Simulation summary

1. magnesium titanium nitride MgTiN₂ (No. 166), at 1.5 GPa: PBEsol calculated band gap 0.30 eV
2. BaZn₃Al₄ intermetallic (No. 123), with the lattice vectors of CaZn₃Al₄: HSEsol calculated band gap 0.00 eV